Simulation summary

When a (1 0 0) slab of Ga5NAs4 [Imm2, no. 44] (5.8 Å slab) is calculated with HSE, the calculated energy band gap is 1.2 eV.
We ran GGA-PBEsol on a (1 0 0) slab of La2SbTe3 [P4/nmm, no. 129] (4.4 Å slab) and found that its calculated energy band gap is 0.0 eV.
We ran HSE12+SOC on the (110) surface of HfZrMoZn [P4mm] (9.5 Å film) and found that its calculated energy band gap is 0.0 eV.
When Li2H6SO3 [Amm2, no. 38] is calculated with HSEsol, the calculated energy band gap is 4.2 eV.
When ordered SrNiSn0.5Si0.25Ge1.25 [Cm, no. 8] is calculated with HSE, the calculated energy band gap is 0.0 eV.
When a (101) film of LaSc5Zn4 (about 10 Å thick (on the ordered crystal's own axes)) is calculated with HISS, the calculated energy band gap is 0.0 eV.
We ran r2SCAN+SOC on a (11-20) slab of NbTi2C3 [P-3m1, no. 164] (9.2 Å slab) and found that its calculated energy band gap is 0.0 eV.
We ran HSE on the (100) surface of CaPd2Sn [Pmmn] (11.4 Å film) and found that its calculated energy band gap is 0.0 eV.
When a (001) thin film of NbGe (thickness ~10 Å, Ti replacing the outermost Nb atoms) is calculated with r²SCAN, the calculated energy band gap is 0.0 eV.
We ran HSEsol on Ba2SrNb2O8 [R-3m] and found that its calculated energy band gap is 5.9 eV.
We ran HSE on a (1 0 0) slab of BeCdSn2As4 [I-4, no. 82] (5.8 Å slab) and found that its calculated energy band gap is 1.0 eV.
We ran LAK on CdO [Pm-3n, no. 223] and found that its calculated energy band gap is 0.5 eV. When CdO (Fm-3m) is measured, the optical gap is 2.5 eV.
When the (100) surface of Cd6S5Te [C2] (12.6 Å film) is calculated with WC, the calculated energy band gap is 1.4 eV.
When the (0001) surface of Mg2PdAl [P63/mmc] (12.9 Å film) is calculated with mBEEF, the calculated energy band gap is 0.0 eV.
When a (0 1 0) slab of AgGaSTe [Cc, no. 9] (4.2 Å slab) is calculated with HISS, the calculated energy band gap is 3.3 eV.
When the (110) surface of Sc4RuAg3 [P4/mmm] (11.5 Å film) is calculated with HSE, the calculated energy band gap is 0.0 eV.